Calculations on Pt₄Gd₃Ge₆ (P2₁/m) with PBE+U yield a cell volume per atom of 19.7 Å3/atom.